Computed values

SrMnTeO6 in P312 by PET-OMat-S (machine-learned potential) (remark: without LO-TO splitting) => highest zone-center phonon frequency 653 cm⁻¹
D03 Fe3Ge, Co substituting for Fe (CoFe) (next to 4 Fe and 4 Ge), 1 in 24 by DFT (r2SCAN) => substitution energy -0.47 eV
(001) Ta3Al2C surface in P4_132, 7.0 Å film by DFT (r2SCAN) => work function 4.03 eV
Ga2Al2As3Sb in Cm by optB86b-vdW => calculated gap between filled and empty levels 0.055 eV
AgCuInGaTe4 in I-4, Hg substituting for Ga (HgGa), 20% Hg by hybrid DFT (HSE06) => calculated widest gap near the Fermi level 0.991 eV, calculated gap between filled and empty levels 0.000 eV
LuVO4 in P2/c, (001) surface, 7.6 Å film by r2SCAN-L (remark: doubtful: it includes the strain energy of another functional's geometry) => surface energy 0.59 J/m²
Au5Cu4, (001)-oriented film, about 7 Å thick, with Zn for the outermost Au by DFT (PBEsol) => mean distance to the nearest neighbour 2.510 Å, height between the outermost atoms 5.025 Å, distance from a replaced site to the nearest atom of the rest of the film 2.487 Å
Ba2VO4 in I4/mmm, (001) surface, 19.9 Å film by MS0 => electron affinity 0.64 eV
BaTiAs2O8 in P-3, neutral antisite Ti on the As sublattice (TiAs), 36-atom cell by DFT (r2SCAN) => net spin moment of the cell 1 μB, largest spin moment on one atom 0.154 μB
(100) Co3Ni2O8 surface in C2/m, 8.9 Å film by DFT (r2SCAN) => net magnetic moment 0.39 μB per atom
(100) CuIrS2 surface in P2_1/m, 11.8 Å film by vdW-DF2 => ionization potential 5.57 eV
Sr2Ir3AgSn4 in P-4m2, Cd substituting for Ag (CdAg), 1 in 4 by DFT (PBEsol) => density of states within about 0.4 eV of the Fermi level 0.603 states/eV per atom
Ba2Pt3 in C2/c, neutral vacant Pt site (VPt) (site 1 of 2), 30-atom cell, Ba-rich by BEEF-vdW (remark: doubtful: it includes the strain energy of another functional's geometry) => formation energy 0.17 eV
HfSn3S4Se4 in P3m1, neutral vacant Sn site (VSn) (site 2 of 3), 36-atom cell by DD-PBE0 => calculated widest gap near the Fermi level 1.220 eV, calculated gap between filled and empty levels 1.220 eV
HfSeH2 in R3m, neutral H vacancy (site 2 of 2), 32-atom cell, from the pure elements by BLYP (remark: doubtful: it includes the strain energy of another functional's geometry) => formation energy 0.22 eV
Ru2As3P in Pm, Co substituting for Ru (CoRu) (next to 5 As and 1 P), 1 in 8 by PBEsol+DMFT => largest lasting moment of a d shell in the paramagnet 0.525 μB, largest instantaneous moment of a d shell 1.401 μB
(10-10) MgSc2SnO6 surface in P-3m1, 8.7 Å film by DFT (PBEsol) => electron affinity 4.04 eV
(100) Ni4Au3 surface in I4/mmm, 5.5 Å film by vdW-DF2 => net magnetic moment 0.37 μB per atom
MnNi3Te3Se in R3m by DFT (PBEsol) => volume 20.8 Å³ per atom
Be3ZnTe4 in P-43m by DFT (PBEsol) => volume 23.5 Å³ per atom
Sn2Si5CGe6 in P1, neutral C-on-Ge antisite (site 5 of 6), 28-atom cell, from the pure elements by MACE-MPA-0 (machine-learned potential) => formation energy 1.66 eV
Ta2WGe6 in C222, Ga substituting for Ge (GaGe) (next to 5 Ge, 2 Ta and 3 W), 1 in 24 by DFT (PBEsol) => density of states within about 0.4 eV of the Fermi level 0.327 states/eV per atom
(110) MgFeIr2 surface in Fm-3m, 8.5 Å film by PBEsol+DMFT => calculated band gap 0.00 eV
(100) La4RuIr surface in Cmmm, 18.8 Å film by HISS+SOC (remark: doubtful: it includes the strain energy of another functional's geometry) => surface energy 0.68 J/m²